Simulation summary

| crystal | space group | system | functional | remark | result | lab value |
|---|---|---|---|---|---|---|
| FeIr | R-3m, no. 166 | - | PBEsol | - | average volume per atom 12.8 Å³/atom | - |
| MgMnSSe | Pmm2 | on the lattice of MgZnSSe | PW91+U | - | net magnetization 1.25 Bohr magnetons per atom | - |
| HYO<sub>2</sub> | Pmn2<sub>1</sub>, no. 31 | - | PBE | without LO-TO splitting | ω<sub>max</sub>(Γ) 2935 cm-1 | - |
| L10 AuCu | P4/mmm, no. 123 | +1% biaxial strain parallel to (001) | EAM (force field) | - | strain energy per atom 1.099 meV per atom; mean biaxial stress (tension positive) 1.222 GPa | - |
| ReSSe | - | 2D form, at the lattice parameters of WSSe | r2SCAN | - | total DOS at the Fermi energy 1.252 states/eV per atom | - |
| Sr<sub>2</sub>TiSnO<sub>6</sub> | I4/m, no. 87 | -2.4% biaxial strain parallel to (001) | optB88-vdW | - | average volume per atom 12.6 Å³/atom | - |
| IrO2 | Pa-3 | - | PBEsol | - | ΔE<sub>f</sub> -0.82 eV atom⁻¹ | IrO2 (P42/mnm): formation enthalpy -242 kJ/mol |
| Zn4S3Se | P3m1 | - | Stillinger-Weber (force field) | - | Hill shear modulus 28.46 GPa; VRH Young's modulus 76.71 GPa; c<sub>11</sub> 120.4 GPa; c<sub>12</sub> 64.01 GPa; c<sub>13</sub> 63.25 GPa; c<sub>33</sub> 134.0 GPa | - |
| Mg<sub>2</sub>SSe | P-4m2, no. 115 | [110] axis strained uniaxially by -1% | PBE0@PBE | - | calculated bandgap 4.47 eV | - |
| Pb<sub>2</sub>CdTe<sub>3</sub> | P-3m1, no. 164 | - | PBE | without LO-TO splitting | ω<sub>max</sub>(Γ) 113 cm-1 | - |
| Li<sub>2</sub>Ga<sub>2</sub>Se<sub>3</sub>Te | R3m, no. 160 | at the lattice parameters of In<sub>2</sub>Ga<sub>2</sub>Se<sub>3</sub>Te | PBE+D3(BJ) | - | mean NN distance 2.644 angstrom; ⟨d<sub>NN</sub>⟩ (Li site, 4-fold coordination) 2.696 angstrom | - |
| LuNbSe<sub>6</sub> | Pm, no. 6 | at p = 4 GPa | PBE+D3(BJ) | - | distance from selenium to the furthest atom in its first coordination sphere 2.837 angstrom; change in cell volume -7.895 % | - |